First-principles data

Calculations on tetragonal tungsten(VI) oxide (P4/nmm) with rSCAN (remark: doubtful: it includes the strain energy of another functional's geometry) yield a ΔE relative to P4̄21m of 6.24 meV/atom.